Simulation summary

Formula; Symmetry; System; Theory; Remark; Result
vacant O site near the boundary between a nitrided SiO2 film and the polar faces of the 4H polytype of SiC; -; in amorphous SiO2, 5.4 Å from interface 2 (nitrided SiO2 on C-face 4H-SiC(000-1)), site bonded to 2 Si; HISS; "one site in one model; the carrier is trapped on other atoms nearby; its rebonding leaves an atom further out short of a bond; not converged with the cell's size; the same calculation in HSE06 missed its lab check"; +2/+1 trap level above the valence band edge of 4H-SiC 0.27 eV
tetragonal ZrO2; P42/nmc, No. 137; Sr at the Zr position; DFT-HSE06; -; displacement of Sr from the lattice site in charge state 0 0.06 Å
amorphous InGaZnO4 with 6.9 OH per nm²; -; "W atom (in F4W; bonded to 4 F, and to 2 O of the surface) of the adsorbed product of the step O-H* + O-WF5* → (O)2WF4* + HF (earlier: WF6 binds at O-H and loses F as HF), coverage 0.86 per nm²"; r2SCAN+rVV10; "one small patch, and a learned potential made the glass; the surface is metastable, as it has a lower form; the product may have lower forms"; "d_min(W–F) 1.85 Å; maximum bond distance r_max(W–F) 1.93 Å; shortest W–O bond length to the surface 1.81 Å; longest W–O bond length to the surface 1.82 Å; vertical distance above the highest heavy atom of the adsorbate-free surface 0.1 Å"
4H-SiC(000-1), with one H on each top C atom, after adsorbing 3.1 HCl per nm²; -; 0.98 nm² cell; r2SCAN+rVV10; "a rebuilt layer, which a real surface needn't reach; on the hexagonally stacked one of this polytype's two terraces"; "mean Bader charge of added Cl bonded to 1 Si -0.77 e; mean bonded Cl-Si interatomic distance, added Cl attached to 1 Si 2.059 Å"